First-principles data

* Ca2ScWO6 in C2/m: HSE density of states within about 0.4 eV of the Fermi level 0.258 states/eV per atom
* Mn2YGe2 in I4/mmm, no. 139: GGA-PBEsol density of states within about 0.4 eV of the Fermi level 0.588 states/eV per atom, spin polarisation near the Fermi level -15.07 %, largest spin moment on one atom 1.998 μB [experiment: ordered moment 2.95 μB (for Mn)]
* Pt8MoCrV2 in Fmmm, no. 69: r²SCAN (remark: not the ground state; doubtful) density of states within about 0.4 eV of the Fermi level 0.699 states/eV per atom, spin polarisation near the Fermi level 7.54 %, highest zone-centre vibration of the computed cell 237.1 cm⁻¹, largest spin moment on one atom 2.862 μB, energy of mixing from VMoPt4 and VCrPt4 in the Pmmm structure -1.664 meV/atom
* B2 ruthenium monoaluminide in Pm-3m, no. 221: LAK density of states within about 0.4 eV of the Fermi level 0.772 states/eV per atom
* La5YAu4Hg2 in I4mm: GGA-PBEsol density of states within about 0.4 eV of the Fermi level 0.931 states/eV per atom, shear modulus (Hill average) 19.27 GPa, Young's modulus (Hill average) 53.00 GPa, elastic constant C11 102.9 GPa, elastic constant C12 50.95 GPa, elastic constant C13 60.17 GPa
* AlAg in Pmma, no. 51: revTPSS density of states within about 0.4 eV of the Fermi level 0.222 states/eV per atom
* Ga6CdZn2Hf3 in C2/m, no. 12: GGA-PBEsol density of states within about 0.4 eV of the Fermi level 0.291 states/eV per atom, shear modulus (Hill average) 63.98 GPa, Young's modulus (Hill average) 161.2 GPa, highest zone-centre vibration of the computed cell 214.3 cm⁻¹, energy of mixing from HfZnGa2 and HfCdGa2 in the P4/mmm structure 9.113 meV/atom, Poisson's ratio (Hill average) 0.260
* YZrZn2 in P4/mmm: r²SCAN density of states within about 0.4 eV of the Fermi level 0.701 states/eV per atom
* Cu3AsSe2S2 in Cmm2, no. 35: LDA density of states within about 0.4 eV of the Fermi level 0.430 states/eV per atom, energy of mixing from Cu3AsS4 and Cu3AsSe4 in the P-43m structure 5.901 meV/atom
* ZrTi2Pd3Zn6 in Imm2: WC density of states within about 0.4 eV of the Fermi level 0.478 states/eV per atom, energy of mixing from TiPdZn2 and ZrPdZn2 in the F-43m structure 4.113 meV/atom
* Al2RhRu2Nb in P2/m, no. 10: HISS density of states within about 0.4 eV of the Fermi level 0.090 states/eV per atom
* TaNb5S6 in P-31m: HSE density of states within about 0.4 eV of the Fermi level 0.492 states/eV per atom, shear modulus (Hill average) 118.6 GPa, Young's modulus (Hill average) 298.0 GPa, highest zone-centre vibration of the computed cell 394.9 cm⁻¹, energy of mixing from NbS and TaS in the P63/mmc structure -2.735 meV/atom, Poisson's ratio (Hill average) 0.256
* Bi3Rh4Nb4Sb in P-43m, no. 215: GGA-PBEsol (remark: doubtful: two programs disagree under PBEsol) density of states within about 0.4 eV of the Fermi level 1.059 states/eV per atom, largest spin moment on one atom 1.039 μB
* Bi2FeBa3O9 in P-3m1, no. 164, at 3 GPa: OFR2 density of states within about 0.4 eV of the Fermi level 0.125 states/eV per atom, spin polarisation near the Fermi level 20.91 %, largest spin moment on one atom 3.581 μB
* Ti4Cu2SbP5 in Fmm2, no. 42: r2SCAN+SOC density of states within about 0.4 eV of the Fermi level 0.524 states/eV per atom
* Ba3Mg4O7 in Immm: HSE density of states within about 0.4 eV of the Fermi level 0.076 states/eV per atom
* Hf6Ag5Au in Cmm2: GGA-PBEsol density of states within about 0.4 eV of the Fermi level 0.498 states/eV per atom, shear modulus (Hill average) 59.37 GPa, Young's modulus (Hill average) 155.6 GPa, Poisson's ratio (Hill average) 0.310, longitudinal speed of sound in a polycrystal 4.030 km/s, transverse speed of sound in a polycrystal 2.114 km/s
* Hf6AuSn in Pm-3: N12 density of states within about 0.4 eV of the Fermi level 0.819 states/eV per atom
* Pt2ZrHfSe4Te4 in Cm, no. 8: vdW-DF-cx density of states within about 0.4 eV of the Fermi level 0.250 states/eV per atom
* Nb8AsP7 in Cmm2, no. 35, at 12 GPa: r²SCAN density of states within about 0.4 eV of the Fermi level 0.202 states/eV per atom
* Cr2TiMo3V6 in Immm, no. 71: SCAN+rVV10 density of states within about 0.4 eV of the Fermi level 1.120 states/eV per atom
* BiSn3Al2Au4Sb2 in I-42m, no. 121, in the Au4In2Sn3BiSb2 lattice: optB86b-vdW density of states within about 0.4 eV of the Fermi level 0.432 states/eV per atom
* CaGe2As2 in C2/m, no. 12: LDA density of states within about 0.4 eV of the Fermi level 0.088 states/eV per atom, highest zone-centre vibration of the computed cell 230.1 cm⁻¹
* AgZnPd6Fe4 in I4/mmm, no. 139: HSE (remark: doubtful: the cell isn't fully relaxed) density of states within about 0.4 eV of the Fermi level 0.339 states/eV per atom, spin polarisation near the Fermi level -47.65 %, largest spin moment on one atom 3.717 μB
* platinum manganese (MnPt) in P4/mmm, no. 123: rMS-RPBEl density of states within about 0.4 eV of the Fermi level 0.418 states/eV per atom, largest spin moment on one atom 3.876 μB [experiment: ordered moment 4.3 μB (for Mn, atomically ordered)]
* AlZnPt2 in P4/mmm, no. 123: r2SCAN+SOC density of states within about 0.4 eV of the Fermi level 0.225 states/eV per atom
* Mo2ZrCN2 in I4/mmm: r2SCAN+SOC density of states within about 0.4 eV of the Fermi level 0.485 states/eV per atom
* Cd4Sr2Ba2Si3Ge in I4mm, no. 107: BLYP density of states within about 0.4 eV of the Fermi level 0.234 states/eV per atom
* WTa3N4 in P-6m2, no. 187: HSE density of states within about 0.4 eV of the Fermi level 0.266 states/eV per atom, shear modulus (Hill average) 238.1 GPa, Young's modulus (Hill average) 592.1 GPa, elastic constant C11 690.0 GPa, elastic constant C12 236.3 GPa, elastic constant C13 186.8 GPa
* IrPt4 in I4/m: GGA-PBEsol density of states within about 0.4 eV of the Fermi level 1.379 states/eV per atom
* HfW2TiO8 in Cmmm: GGA-PBEsol density of states within about 0.4 eV of the Fermi level 0.411 states/eV per atom, shear modulus (Hill average) 107.0 GPa, Young's modulus (Hill average) 282.7 GPa, Poisson's ratio (Hill average) 0.321, longitudinal speed of sound in a polycrystal 6.763 km/s, transverse speed of sound in a polycrystal 3.474 km/s
* Ag10PtAu in Fmmm: HSE12s density of states within about 0.4 eV of the Fermi level 0.231 states/eV per atom